Within r²SCAN, hexagonal Mg2CoAl3 (P6_3/mmc) is found to have a mean atomic volume of 16 Å³/atom. Within DFT-LDA, tetragonal CuAg2Pd (I4/mmm) (remark: doubtful) is found to have a mean carrier speed at the Fermi energy of 10.02 10⁵ m/s. cubic TiIrBi (F-43m) (at the lattice parameters of TiCoBi) was studied in GGA-PBEsol, where its computed band gap E_g equals 0.9 eV. Mg3Ir2RhAl3 (P-62m) was studied in PET-OMAD-S (machine-learned potential), where its lowest Γ-point phonon frequency excluding acoustic modes (imaginary reported as negative) equals 89.38 cm⁻¹. Within GGA-PBEsol, tetragonal Ag2ZnF4 (I-4) (remark: doubtful) is found to have a hole conductivity effective mass (directional harmonic mean) of 5.460 m₀. monoclinic Ba6SSe3Te2 (C2/m) was studied in DSH, where its computed band gap E_g equals 3.1 eV. MgInAlO4 (R3m) (+2% uniaxial strain along [0001], other dimensions held) was studied in r2SCAN+rVV10, where its computed band gap E_g equals 3.1 eV. rhombohedral InAl3AsSb3 (R3m) was studied in MS0, where its enthalpy of formation equals -0.3 eV atom⁻¹. Within PBEsol+DMFT, cubic MnRuPdAl (F-43m) (remark: not the ground state) is found to have a largest persistent d-electron local moment in the paramagnet of 3.680 Bohr magnetons and a largest unscreened (instantaneous) d-shell local moment of 3.825 Bohr magnetons. rhombohedral NaZr2BiTe2 (R-3m) was studied in r²SCAN, where its lowest Γ-point phonon frequency excluding acoustic modes (imaginary reported as negative) equals 71.25 cm⁻¹. Within HSE, orthorhombic MgFe2O3 (Immm) (remark: doubtful: this method may have relaxed the cell to another structure than the given one) is found to have a mean atomic volume of 10 Å³/atom. monoclinic InGa2Al2Sb5 (Cm) was studied in r2SCAN+rVV10+SOC (remark: doubtful: it includes the strain energy of another functional's geometry), where its enthalpy of formation equals -0.2 eV atom⁻¹. Experimentally, Sr0.5Ca0.5TiO3 (alloy) has a static permittivity of 236 (ceramic, at 1.2 GHz). SrCaTi2O6 (R3) was studied in r²SCAN, where its static relative permittivity equals 17. Within rMS-RPBEl, trigonal InAl2NAs2 (P3m1) (-1.5% (0001) biaxial strain, out-of-plane dimension fixed) is found to have a computed band gap E_g of 0.0 eV. monoclinic Sc4TiVNi6 (C2/m) was studied in r²SCAN, where its D_calc equals 5.904 g/cm3, its mean nearest-neighbor separation equals 2.487 Å, its lattice parameter along the a axis equals 8.413 Å, its b-axis lattice constant equals 6.128 Å, its c-axis lattice parameter equals 7.198 Å and its β angle of the conventional unit cell equals 107.0 deg. hexagonal YNi3Ag2 (P6/mmm) was studied in SevenNet-l3i5 (machine-learned potential), where its lowest Γ-point phonon frequency excluding acoustic modes (imaginary reported as negative) equals -49.11 cm⁻¹. tetragonal BeCu2SiTe4 (I-4) was studied in DFT-LDA (remark: doubtful: it includes the strain energy of another functional's geometry), where its enthalpy of formation equals -0.1 eV atom⁻¹. triclinic KGaGeSeS3 (P1) was studied in GGA-PBEsol, where its static relative permittivity equals 8. Within r²SCAN, hexagonal LuHfN (P-6m2) is found to have a computed band gap E_g of 0.0 eV. LaInF6 (Fm-3m) (+2% biaxial strain in the (001) plane) was studied in r2SCAN+D4, where its static relative permittivity equals 6. Within HSE, rhombohedral ordered PbS0.25Se0.75 (R-3m) is found to have an enthalpy of formation of -0.6 eV atom⁻¹. Within r²SCAN, tetragonal ditantalum silicide (I4/mcm) (uniaxial strain ∥ [100]: +1.2%) is found to have a lowest Γ-point phonon frequency excluding acoustic modes (imaginary reported as negative) of 112.1 cm⁻¹. Within AFQMC, LiO (P-6m2) is found to have a cohesive energy E_c of 3.733 eV atom⁻¹. rhombohedral Pb2CdSnSe4 (R3m) (uniaxial [0001] strain of +1.6%, laterally clamped) was studied in MACE-MPA-0 (machine-learned potential), where its lowest Γ-point phonon frequency excluding acoustic modes (imaginary reported as negative) equals 27.58 cm⁻¹. rhombohedral BaMoF6 (R-3m) was studied in r2SCAN+rVV10, where its magnetization M equals 0.2 Bohr magnetons per atom. Within HSE, orthorhombic Sc2Ni2Ge (Immm) (under biaxial strain of +3% in the (010) plane) (remark: without LO-TO splitting) is found to have a highest optical phonon frequency at Γ of 272 cm⁻¹. InAl2B2N5 (Imm2) (+3% uniaxial strain along [001], other dimensions held) was studied in TPSS, where its computed band gap E_g equals 2.0 eV. In experiments on PtCu (R-3m), a = 2.7, c = 12.9 Å (L1_1 (rhombohedral, ordered)). In experiments on PtCu (rhombohedral mineral, R-3m), the density is 15.63 g/cm³ (calculated from X-ray cell). L11 PtCu (R-3m) was studied in r²SCAN, where its lattice parameter along the a axis equals 2.716 Å, its c-axis lattice parameter equals 12.79 Å, its D_calc equals 15.77 g/cm3 and its mean nearest-neighbor separation equals 2.646 Å. monoclinic LaAlSe2 (P2_1) was studied in HSE, where its lowest Γ-point phonon frequency excluding acoustic modes (imaginary reported as negative) equals 78.04 cm⁻¹. hexagonal ordered NbSe0.75S0.25 (P-6m2) (under 10 GPa pressure) was studied in GGA-PBEsol, where its computed band gap E_g equals 0.0 eV. Within GGA-PBEsol, Ba2HfZrO6 (Fm-3m) (-3% biaxial strain in the (001) plane, other dimensions held) (remark: without LO-TO splitting) is found to have a highest optical phonon frequency at Γ of 901 cm⁻¹. Within AM05, MnPd2Pb (Fm-3m) is found to have a mean atomic volume of 17 Å³/atom.